Computed values

Sc4ZrN5 (Immm, no. 71) | anisotropic Eliashberg theory in r²SCAN | T_c (anisotropic Eliashberg, r2SCAN): 0.4 K
orthorhombic VPO4 (Cmcm, no. 63) | Boltzmann equation in r²SCAN+U (remark: without scattering by spins) | lattice thermal conductivity anisotropy κ_max/κ_min at 300 K (r2SCAN+U): 1.41 | r2SCAN+U phonon thermal conductivity at 300 K in the direction of poorest heat conduction: 18.22 W/mK | Tr(κ_ph)/3 at 300 K from the phonon Boltzmann equation at the r2SCAN+U level: 21.20 W/mK
ordered BeTe0.75Se0.25 (P-43m, no. 215), temperature: 300 | Boltzmann equation in PET-MAD, on a structure that the potential relaxed and DFT didn't | off-diagonal share of the lattice thermal conductivity at 300 K in an MLIP-based BTE calculation: 1.00 % | τ_4ph⁻¹/τ_tot⁻¹ for heat-carrying phonons at T = 300 K (machine-learned potential, Boltzmann equation): 7.0 % | phonon mean free path at 50% cumulative lattice thermal conductivity at 300 K (BTE, machine-learning potential): 155.9 nm | lattice thermal conductivity κ_a at 300 K (Boltzmann transport, ML potential): 37.78 W/mK | b-axis lattice thermal conductivity at 300 K (machine-learned interatomic potential, phonon BTE): 37.78 W/mK | κ_L along c at 300 K (MLIP-BTE): 37.78 W/mK
Cs5K4Au (I4/mmm) | r²SCAN | V/N: 87 Å3/atom